CSi4 in #44, +4.5% biaxial strain in the (001) plane
functional: MEAM (force field)
E(ε) − E(0): 37.92 meV per atom
mean in-plane normal stress in the tension-positive convention: 8.140 GPa

YIrAl in #189
functional: HSE
remark: doubtful: it includes the strain energy of another functional's geometry
ΔEf: -1.01 eV/atom

NbRuCu4 in #216
functional: PET-OMat-S (machine-learned potential)
polycrystalline P-wave velocity: 5.393 km s⁻¹
isotropic aggregate VS: 2.722 km s⁻¹
elastic Debye temperature θD: 386.7 K

WCo3 in #223, no spin
functional: HSE
remark: doubtful: it includes the strain energy of another functional's geometry
energy relative to the ferromagnetically initialized state: 658.7 meV per Co atom